Calculated properties

| crystal | space group | theory | calculated bandgap [eV] | experiment |
|---|---|---|---|---|
| BiCuTe2 | #156 | HSE06 | 1.0 | - |
| α-UOF4 | - | r2SCAN+rVV10 | 2.9 | - |
| Na2CeO3 | C2/m | r²SCAN | 2.6 | - |
| AgCu2I3 | #44 | HSE06 | 2.5 | - |
| AlB2-type TaB2 | - | r²SCAN | 0.0 | band gap 0 eV (metallic, no gap) |
| Zn3S2F2 | #119 | PBE | 2.2 | - |
| ScBe2 | #191 | r²SCAN | 0.0 | - |
| LaIrAs | #109 | r²SCAN | 0.0 | band gap 0 eV (a metal, no gap) |
| BaSrCu4O4 | #119 | an optimally tuned hybrid with spin-orbit coupling | 3.4 | - |
| half-Heusler LuPtBi | F-43m | HSE06 | 0.0 | - |
| Zn2TeSe | #115 | HSE06+D3 | 2.0 | ZnSe0.5Te0.5 (alloy, F-43m): band gap 2.12 eV |
| hexagonal delafossite CuScO2 | - | HSE06 | 3.7 | CuScO2 (phase not stated): optical gap 3.3 eV |